According to DD-PBE0 on HSE06 geometries, the Ti-H pair (Ti<sub>Hf</sub>–H<sub>i</sub>) in orthorhombic HfO<sub>2</sub> (hafnium oxide) (Pca2<sub>1</sub>) (charge -3, spin 1, about C1 symmetry, nucleus: Hf with 7 O at 2.05 to 2.22 Å, 3.46 Å from the atom with the most spin) (remark: the electron may be partly the host's own) has a net spin on the atom (in its Voronoi cell) of 0.006 electrons. According to DD-PBE0 on HSE06 geometries, the C-Hf pair (C<sub>Si</sub>–Hf<sub>Si</sub>) in beta-silicon nitride (charge -1, spin 1/2, about Cs symmetry, nucleus: Si with 4 N at 1.73 to 1.78 Å, 2.89 Å from the atom with the most spin, mean of 2 alike) has a net spin on the atom (in its Voronoi cell) of 0.023 electrons.